La$_3$Cu$_2$In (P4/mmm) / r2SCAN / Curie Weiss temperature 59 K
BiAuO2 (P63/mmc) / r2SCAN shifted to the HSE06 gap + spin-orbit coupling / refractive index at long wavelengths 2.54 / electronic permittivity 6.47 / refractive index at 589 nm 2.81 / birefringence at long wavelengths 0.176 / birefringence at 589 nm 0.273 / onset of direct absorption at 1 per μm 2.25 eV
TiVZn$_6$ (P4/mmm) / r2SCAN (remark: metallic, and in good metals electrons carry most of the heat) / bulk over shear modulus 1.95 / longitudinal sound speed 5.02 km/s / transverse sound speed 2.77 km/s / mean sound speed 3.09 km/s / Debye temperature 379 K / minimum lattice thermal conductivity 1.0 W/(m K)
Fr$_2$PCl$_5$ (I4mm) / r2SCAN+rVV10 / electrons per atom (filled shells, P 3p) 2.4 / electrons per atom (filled shells, Cl 3p) 5.5 / band centre from the valence band top (filled shells, Cl 3p) -2.25 eV